* Mo2PtAl9 (space group R3), neutral Al-on-Mo antisite (next to 9 Al and 3 Pt), 48-atom cell: r2SCAN+D3(BJ)-ATM (remark: doubtful: the average over energy may be far from the value at the Fermi level itself, and can even change the other way) DOS within ~0.4 eV of E$_F$ 0.308 states/eV per atom
* GaZn$_2$Rh$_4$Ti (space group P4/mmm, No. 123), neutral Zn vacancy (site 2 of 2), simulation box of 32 atoms: r2SCAN+SOC DOS within ~0.4 eV of E$_F$ 0.304 states/eV per atom
* LaTa6Sn6 (space group P6/mmm): r2SCAN DOS within ~0.4 eV of E$_F$ 0.336 states/eV per atom
* NbNi (space group P4/nmm): r2SCAN DOS within ~0.4 eV of E$_F$ 0.661 states/eV per atom, G$_{Hill}$ 59.47 GPa, Young's modulus (Voigt–Reuss–Hill average) 162.6 GPa, elastic constant C$_{11}$ 245.8 GPa, elastic constant C$_{12}$ 204.8 GPa, elastic constant C$_{13}$ 159.2 GPa; vs measured: NbNi (amorphous): Young's modulus = 132 GPa (298 K)
* Co$_3$Ru$_3$Ta$_2$ (space group P4mm, No. 99), Pt atom occupying a Co lattice site (next to 4 Co, 4 Ru and 4 Ta), sublattice concentration 1/12: HSE06 DOS within ~0.4 eV of E$_F$ 0.572 states/eV per atom
* Al$_2$HfSr$_3$O$_9$ (space group P$\bar{3}$m1, No. 164), Ga atom occupying an Al lattice site, 16.7% Ga doping: r2SCAN DOS within ~0.4 eV of E$_F$ 0.590 states/eV per atom
* Z phase (CrNbN), Hf atom occupying a Nb lattice site, sublattice concentration 1/8: r2SCAN+SOC DOS within ~0.4 eV of E$_F$ 0.348 states/eV per atom
* D019 Ir$_3$Mo, Rh atom occupying a Mo lattice site, sublattice concentration 1/6: PBEsol+SOC DOS within ~0.4 eV of E$_F$ 0.777 states/eV per atom
* La$_6$Ge$_3$I$_5$ (space group P$\bar{1}$, No. 2), Cl atom occupying an I lattice site (site 2 of 3), sublattice concentration 1/10: rev-vdW-DF2 DOS within ~0.4 eV of E$_F$ 0.254 states/eV per atom
* In$_3$MgSr$_8$Ba$_4$ (space group I4mm, No. 107): LDA DOS within ~0.4 eV of E$_F$ 1.005 states/eV per atom
* Al$_4$CuTi (space group I4/mmm, No. 139), neutral antisite Al on the Cu sublattice, simulation box of 24 atoms: r2SCAN DOS within ~0.4 eV of E$_F$ 0.652 states/eV per atom
* Pt3Pd13 (space group Amm2), Zn substituting for Pd (site 2 of 7), 1 in 26: HSE06 DOS within ~0.4 eV of E$_F$ 1.046 states/eV per atom
* ZrHf$_3$CN$_2$ (space group R3m, No. 160), O atom occupying a N lattice site (next to 6 Hf), sublattice concentration 1/8: r2SCAN+rVV10 DOS within ~0.4 eV of E$_F$ 0.441 states/eV per atom
* LuLi2Ag3 (space group P-3m1): SOGGA DOS within ~0.4 eV of E$_F$ 0.467 states/eV per atom
* La$_4$AsTe$_3$ (space group R$\bar{3}$m, No. 166), neutral La vacancy (next to 3 As and 3 Te), simulation box of 32 atoms: PBEsol DOS within ~0.4 eV of E$_F$ 0.517 states/eV per atom
* ZnPd$_{14}$As (space group Amm2, No. 38): HSE06 DOS within ~0.4 eV of E$_F$ 0.701 states/eV per atom
* Y2RuPt3Ga4 (space group P-4m2), neutral Ga vacancy (site 1 of 3), 30-atom cell: r2SCAN DOS within ~0.4 eV of E$_F$ 0.466 states/eV per atom
* InAuLaSr (space group F$\bar{4}$3m, No. 216), Ba atom occupying a La lattice site, sublattice concentration 1/8: r2SCAN DOS within ~0.4 eV of E$_F$ 0.643 states/eV per atom
* In$_4$N$_3$As (space group Cm, No. 8): r2SCAN+SOC DOS within ~0.4 eV of E$_F$ 0.079 states/eV per atom
* Cu3AsSe4 (space group I-42m): HSE06 DOS within ~0.4 eV of E$_F$ 0.043 states/eV per atom
* CrB-type manganese monoboride, Rh atom occupying a Mn lattice site, sublattice concentration 1/12: r2SCAN DOS within ~0.4 eV of E$_F$ 0.377 states/eV per atom, spin polarization near E$_F$ 0.51 %, M$_{tot}$ per cell 24.75 μ_B, highest spin moment of any atom 2.409 μ_B
* La$_8$P$_4$SeS$_2$ (space group C2/m, No. 12): rev-vdW-DF2 DOS within ~0.4 eV of E$_F$ 0.603 states/eV per atom
* TaTi$_2$B$_6$ (space group P6/mmm, No. 191), C atom occupying a B lattice site, sublattice concentration 1/18: r2SCAN DOS within ~0.4 eV of E$_F$ 0.237 states/eV per atom
* Ta$_2$Hf$_3$S$_3$Se$_7$ (space group P3m1, No. 156), As atom occupying a S lattice site (site 2 of 3), sublattice concentration 1/9: vdW-DF2 DOS within ~0.4 eV of E$_F$ 0.370 states/eV per atom